rhombohedral V3ZrS8 (#166)
functional: rev-vdW-DF2
ΔE_f: -1.12 eV atom⁻¹

trigonal HfZrNbSe6 (#156)
functional: LDA
remark: doubtful: it includes the strain energy of another functional's geometry
ΔE_f: -0.80 eV atom⁻¹

rhombohedral MgNSe3 (#148)
functional: TM
remark: doubtful: it includes the strain energy of another functional's geometry
ΔE_f: -0.06 eV atom⁻¹

cubic BaLa2O4 (#227)
functional: HSE06
ΔE_f: -3.33 eV atom⁻¹

Nb3Mo5 (P4/mmm)
functional: RPA@r²SCAN
ΔE_f: -0.13 eV atom⁻¹

Hf2WS2Se4 (P3m1)
functional: r²SCAN+rVV10
remark: doubtful: it includes the strain energy of another functional's geometry
ΔE_f: -1.18 eV atom⁻¹

trigonal TiW3S7Te (#156)
functional: r2SCAN
remark: doubtful: it includes the strain energy of another functional's geometry
ΔE_f: -0.86 eV atom⁻¹

hexagonal LaIrAl (#189)
functional: HSE06
remark: doubtful: it includes the strain energy of another functional's geometry
ΔE_f: -0.88 eV atom⁻¹

tetragonal GeSiC (#119)
functional: HSE06
remark: doubtful: it includes the strain energy of another functional's geometry
ΔE_f: 0.36 eV atom⁻¹

rhombohedral Pb3Si4C3 (#160)
functional: PET-OMat-S (machine-learned potential)
ΔE_f: 0.75 eV atom⁻¹

rhombohedral CdIn2SiO6 (#146), 62% unlike-species pairs, R3 ordering
functional: WC
remark: doubtful: it includes the strain energy of another functional's geometry
ΔE_f: -1.80 eV atom⁻¹

trigonal Fr3RbK2Bi2 (#156)
functional: mBEEF
remark: doubtful: it includes the strain energy of another functional's geometry
ΔE_f: -0.38 eV atom⁻¹